DFT results

Within DFT-PBEsol, a (010) slab of platinum nickel germanide (PtNiGe₂) in P2₁/m (film thickness 7.2 Å) is found to have a γ_surf of 1.54 J/m².
Within DFT-PBE, the Zn₂BeS₂Se(010) surface in Imm2 (film thickness 11.1 Å) (remark: doubtful: it includes the strain energy of another functional's geometry) is found to have a γ_surf of 0.55 J/m².
the ordered Sc₀.₅Ga₀.₅N(112̄0) surface in P3m1 (film thickness 5.1 Å) was studied in DFT (LDA) (remark: doubtful: it includes the strain energy of another functional's geometry), where its γ_surf equals 1.71 J/m².
The (100) surface of β-Ga2O3 in C2/m (18.2 Å film) was studied in PBE+D3 (remark: doubtful: it includes the strain energy of another functional's geometry), where its γ_surf equals 0.76 J/m².
Within DFT (LDA), the NiCoGeSi(010) surface in Pmc2₁ (film thickness 11.5 Å) is found to have a γ_surf of 2.55 J/m².
the ordered Li₂S₀.₅Se₀.₅(112̄0) surface in R3̄m (film thickness 6.2 Å) was studied in revTPSS (remark: doubtful: it includes the strain energy of another functional's geometry), where its γ_surf equals 0.49 J/m².
the costibite CoSbS(100) surface in Pmn2₁ (film thickness 8.9 Å) was studied in PET-OMat-S (machine-learned potential), where its γ_surf equals 0.95 J/m².
Within MACE-MPA-0 (machine-learned potential), the (10-10) surface of CoPd in P63/mmc (4.6 Å film) is found to have a γ_surf of 1.50 J/m².
the ordered SrHf₀.₅Ti₀.₅O₃(100) surface in I4/m (film thickness 5.7 Å) was studied in MACE-MPA-0 (machine-learned potential), where its γ_surf equals 0.87 J/m².
A (110) slab of Rh-Co compound RhCo₄ in I4/m (film thickness 11.9 Å) was studied in DFT-PBEsol, where its γ_surf equals 2.91 J/m².
A (112̄0) slab of tantalum niobium nitride (TaNb₂N₃) in P6̄m2 (film thickness 7.3 Å) was studied in PET-OMat-S (machine-learned potential), where its γ_surf equals 2.72 J/m².
the ordered Zr₀.₅Ti₀.₅GeSi(100) surface in C2 (film thickness 6.5 Å) was studied in DFT (LDA) (remark: doubtful: it includes the strain energy of another functional's geometry), where its γ_surf equals 1.85 J/m².
Within DFT (LDA), the (001) surface of NiAl4 in I4/m (9.7 Å film) (remark: doubtful: it includes the strain energy of another functional's geometry) is found to have a γ_surf of 1.08 J/m².
The (10-10) surface of TaN in P-62m (6.0 Å film) was studied in DFT-PBE, where its γ_surf equals 3.26 J/m².
The (10-10) surface of Mg3Cd3S3Te2Se in P31m (19.5 Å film) was studied in RPBE (remark: doubtful: it includes the strain energy of another functional's geometry), where its γ_surf equals 0.21 J/m².
The (10-10) surface of YAuSn in P63mc (4.1 Å film) was studied in MACE-MPA-0 (machine-learned potential), where its γ_surf equals 1.06 J/m².
The (10-10) surface of HgTe in P3221 (15.1 Å film) was studied in DFT-PBE, where its γ_surf equals 0.12 J/m².
Within DFT-PBE, the (10-10) surface of AgHF2 in R-3m (6.7 Å film) is found to have a γ_surf of 0.21 J/m².
the ordered Ge₀.₅Si₂.₅C(112̄0) surface in R3m (film thickness 8.2 Å) was studied in DFT-PBEsol, where its γ_surf equals 0.83 J/m².
Within DFT-PBEsol, the (11-20) surface of LuYPCl in R3m (7.8 Å film) is found to have a γ_surf of 1.15 J/m².
the 15R-ZnS(112̄0) surface (film thickness 7.7 Å) was studied in DFT (LDA) (remark: doubtful: it includes the strain energy of another functional's geometry), where its γ_surf equals 0.61 J/m².
Within PET-OMAD-S (machine-learned potential), the Ti₂CN(112̄0) surface in R3̄m (film thickness 6.1 Å) is found to have a γ_surf of 3.46 J/m².
Within DFT (r2SCAN), the zinc-blende ZnTe(110) surface (film thickness 4.4 Å) is found to have a γ_surf of 0.26 J/m². In experiments on it, the surface energy is 0.56 J/m² ((110) face, fracture energy, fracture experiments).
the Al₂GaPAs₂(010) surface in Imm2 (film thickness 6.0 Å) was studied in DFT-PBE, where its γ_surf equals 0.79 J/m².